Calculated properties

Na4Al3Ge3O12I sodalite | DFT-r2SCAN | 1D u_rms(Na) at 0 K: 0.070 Å | 1D u_rms(Al) at 0 K: 0.045 Å | 1D u_rms(Ge) at 0 K: 0.037 Å | 1D u_rms(O) at 0 K: 0.062 Å | 1D u_rms(I) at 0 K: 0.055 Å
tetragonal Sc2CrIr5B2 [P4/mbm] | DFT-r2SCAN | 1D u_rms(Sc) at 0 K: 0.042 Å | 1D u_rms(Cr) at 0 K: 0.038 Å | 1D u_rms(Ir) at 0 K: 0.027 Å | 1D u_rms(B) at 0 K: 0.058 Å
CaY2ZrO6 [R3] | DFT-r2SCAN | 1D u_rms(Ca) at 0 K: 0.045 Å | 1D u_rms(Y) at 0 K: 0.035 Å | 1D u_rms(Zr) at 0 K: 0.033 Å | 1D u_rms(O) at 0 K: 0.056 Å
tetragonal YPd2O4 [I4_1/a] | DFT-r2SCAN | 1D u_rms(Y) at 0 K: 0.036 Å | 1D u_rms(Pd) at 0 K: 0.032 Å | 1D u_rms(O) at 0 K: 0.052 Å
orthorhombic K2CdPb [Cmcm] | DFT-r2SCAN | 1D u_rms(K) at 0 K: 0.075 Å | 1D u_rms(Cd) at 0 K: 0.053 Å | 1D u_rms(Pb) at 0 K: 0.043 Å
α-Na2S2 [P-62m] | DFT-r2SCAN | 1D u_rms(Na) at 0 K: 0.072 Å | 1D u_rms(S) at 0 K: 0.062 Å
Mn2FeGe5 [P-4n2] | DFT-r2SCAN | 1D u_rms(Mn) at 0 K: 0.040 Å | 1D u_rms(Fe) at 0 K: 0.040 Å | 1D u_rms(Ge) at 0 K: 0.042 Å
orthorhombic Pr2TiO5 [Pnma] | DFT-r2SCAN | 1D u_rms(Pr) at 0 K: 0.032 Å | 1D u_rms(Ti) at 0 K: 0.038 Å | 1D u_rms(O) at 0 K: 0.057 Å
orthorhombic CuMnVO4 [Cmcm] | r²SCAN+U | 1D u_rms(Cu) at 0 K: 0.064 Å | 1D u_rms(Mn) at 0 K: 0.045 Å | 1D u_rms(V) at 0 K: 0.039 Å | 1D u_rms(O) at 0 K: 0.060 Å
fcc Rh | DFT-r2SCAN | 1D u_rms(Rh) at 0 K: 0.032 Å
orthorhombic SiAs2 | r²SCAN+rVV10 | 1D u_rms(Si) at 0 K: 0.050 Å | 1D u_rms(As) at 0 K: 0.044 Å
MgBe2P2 [P-3m1] | DFT-r2SCAN | 1D u_rms(Mg) at 0 K: 0.060 Å | 1D u_rms(Be) at 0 K: 0.070 Å | 1D u_rms(P) at 0 K: 0.047 Å
CaCu(SeO3)2 [C2/c] | DFT-r2SCAN | 1D u_rms(Ca) at 0 K: 0.052 Å | 1D u_rms(Cu) at 0 K: 0.043 Å | 1D u_rms(Se) at 0 K: 0.040 Å | 1D u_rms(O) at 0 K: 0.063 Å
rhombohedral K4MgBr6 [R-3c] | r²SCAN+rVV10 | 1D u_rms(K) at 0 K: 0.069 Å | 1D u_rms(Mg) at 0 K: 0.062 Å | 1D u_rms(Br) at 0 K: 0.054 Å
monoclinic ZnSeO3·H2O [P2_1/c] | r²SCAN+rVV10 | 1D u_rms(Zn) at 0 K: 0.046 Å | 1D u_rms(H) at 0 K: 0.142 Å | 1D u_rms(Se) at 0 K: 0.040 Å | 1D u_rms(O) at 0 K: 0.064 Å
TlSmTe2 [R-3m] | r²SCAN+rVV10 | 1D u_rms(Tl) at 0 K: 0.045 Å | 1D u_rms(Sm) at 0 K: 0.038 Å | 1D u_rms(Te) at 0 K: 0.040 Å
orthorhombic BaZnCl4 [Pbcn] | r²SCAN+rVV10 | 1D u_rms(Ba) at 0 K: 0.044 Å | 1D u_rms(Zn) at 0 K: 0.052 Å | 1D u_rms(Cl) at 0 K: 0.066 Å
orthorhombic CuHgSeCl [Pbam] | DFT-r2SCAN | 1D u_rms(Cu) at 0 K: 0.058 Å | 1D u_rms(Hg) at 0 K: 0.044 Å | 1D u_rms(Se) at 0 K: 0.044 Å | 1D u_rms(Cl) at 0 K: 0.068 Å
monoclinic Cu2(PO4)F [C2/c] | DFT-r2SCAN | 1D u_rms(Cu) at 0 K: 0.045 Å | 1D u_rms(P) at 0 K: 0.038 Å | 1D u_rms(O) at 0 K: 0.057 Å | 1D u_rms(F) at 0 K: 0.066 Å
Sc3GaC [Pm-3m] | DFT-r2SCAN | 1D u_rms(Sc) at 0 K: 0.046 Å | 1D u_rms(Ga) at 0 K: 0.045 Å | 1D u_rms(C) at 0 K: 0.054 Å
orthorhombic Fr2TlF3 [Cmcm] | DFT-r2SCAN | 1D u_rms(Fr) at 0 K: 0.044 Å | 1D u_rms(Tl) at 0 K: 0.043 Å | 1D u_rms(F) at 0 K: 0.085 Å
trigonal Ca3Mg2Cu2P4 [P-3m1] | DFT-r2SCAN | 1D u_rms(Ca) at 0 K: 0.051 Å | 1D u_rms(Mg) at 0 K: 0.055 Å | 1D u_rms(Cu) at 0 K: 0.047 Å | 1D u_rms(P) at 0 K: 0.050 Å
SrTa4O11 [P6322] | DFT-r2SCAN | 1D u_rms(Sr) at 0 K: 0.038 Å | 1D u_rms(Ta) at 0 K: 0.028 Å | 1D u_rms(O) at 0 K: 0.055 Å
rhombohedral Ba3YRhO6 [R-3c] | DFT-r2SCAN | 1D u_rms(Ba) at 0 K: 0.035 Å | 1D u_rms(Y) at 0 K: 0.034 Å | 1D u_rms(Rh) at 0 K: 0.031 Å | 1D u_rms(O) at 0 K: 0.058 Å